According to rev-vdW-DF2, adsorbed Ni(PF3)2 on Al/Ni-terminated NiAl(110) has a shortest nickel-nickel bond from adsorbate to surface of 2.41 Å, a shortest Ni–Al bond length between adsorbate and surface of 2.62 Å, a Ni–P bond distance in the adsorbate of 2.08 Å and a r_max(F–P), adsorbate-internal bonds of 1.59 Å.
At the scalar-relativistic PBE0 level, a single gas-phase pair of neutral P and Nb atoms (lowest state found, impact parameter b = 0, vs. E_cm) (remark: not checked against measurements) shows a r_min at 1000 eV of 0.526 Å and a r_min at 3000 eV of 0.3548 Å.
According to HSE06 ΔSCF on r2SCAN+rVV10 geometries, an S atom (bonded to 2 H, and to Si of the surface) of intact adsorbed H2S on dried amorphous SiO2, with strained, exposed Si and 1.4 free OH per nm² (coverage 0.69 per nm²) (remark: not checked against measurements; one small patch, and a learned potential made the glass; the surface is metastable, as it has a lower form) has an E_B(S 2p3/2) − E_B(S 2p3/2 of S bonded to 2 H in gas-phase H2S) of 1.57 eV.
At the DFT-LDA level, GaN, layered hexagonal, buckling suppressed by constraint, cation-site dopants Mg (12.5%) and Hf (12.5%) (zero pressure, one Ga36Mg6Hf6N48 SQS) (remark: not checked against measurements) shows a lattice constant a of 3.369 Å and a lattice parameter c of 4.578 Å.
At the rev-vdW-DF2 level, Al(C2H5)2I/Al3Ta(110) (Al-terminated) (remark: this method missed its lab check; some starts fell apart, so it may be short-lived) shows a chemisorption or physisorption energy (negative if bound) of -1.79 eV and an E_f (vs. Al(s), CH4(g), HI(g), H2(g)) of 0.04 eV.
At the HSE06 ΔSCF on r2SCAN geometries level, an In atom (with a share of the trapped electrons; neighbours O at 2.11, 2.15, 2.20 and 2.24 Å; nearest metal Ga at 2.88 Å; 1.74 Å from the defect) at an O vacancy (charge 0; the missing O was bonded to 2 In and 1 Ga; nearest metals Ga at 1.4 Å, In at 1.7 Å, In at 2.3 Å, Ga at 3.3 Å and Zn at 3.8 Å) in low-density non-crystalline InGaZnO4 (mass density 4.75 g/cm³) (remark: not checked against measurements; a learned potential made the glass) shows a XPS chemical shift ΔE_b of the In 3d level relative to its mean in the defect-free film of -0.37 eV.
At the HSE level, Al on W's site in free-standing monolayer 2H-WSe2 (remark: such values missed their lab check) shows an ε(−1/−2) − E_v of 1.97 eV, an E_c − ε(−1/−2) of 0.11 eV and a vacuum-referenced (-1/-2) charge transition level of -3.50 eV.
According to one-shot HSE06 on r2SCAN+rVV10 orbitals and geometries, a freestanding HfO2 membrane with (-111) faces and 5 cation layers, derived from the monoclinic P21/c polymorph (double-sided H2O adsorption, 3 per side per 44 Å² cell) (remark: not checked against measurements) has a ΔE vs. bulk m-phase (P21/c) and free H2O at 0 K of -17.9 meV per cation.
According to PBE0-D3(BJ)//ωB97X-D3(BJ), the gas-phase ion-pair formation e⁻ + PH → P⁺ + H⁻ + e⁻ (remark: not checked against measurements) has a thermodynamic threshold energy at 0 K of 12.99 eV.
According to r2SCAN on HSE06 geometries, Cl on C's site in C (Fd-3m) (charge +2, spin 1/2, about C3v symmetry, nucleus: Cl with 4 C at 1.73 to 2.05 Å, part of the defect, 2.05 Å from the atom with the most spin) has a ³⁵Cl NQCC of 56.9 MHz and a spin density integrated over the atom's Voronoi cell of 0.189 electrons.
According to r2SCAN+rVV10, the reconstructed clean β-Ga2O3(010) surface after replacement of 10.2 O atoms per nm² with 2 F each (1.37 nm² surface cell) (remark: a rebuilt layer, which a real surface needn't reach; from a provisional projection) has a mean ICOHP per F-Ga bond, added F with 2 Ga neighbors of -4.54 eV and an average F–Ga ICOBI of added F atoms coordinated to 2 Ga of 0.39.
According to PBE0-D3(BJ)//ωB97X-D3(BJ), the gas-phase dissociative ionization e⁻ + n-C5H12 → CH3CH2CHCH2CH3 + H⁺ + 2 e⁻ (parent molecule: pentane) has a thermodynamic threshold energy at 0 K of 17.62 eV.